r2SCAN run on Na2FeBr4 in Cmmm finished: formation energy per atom = -1.43 eV/atom
r2SCAN run on C5Ti6 in C2/m finished: formation energy per atom = -1.04 eV/atom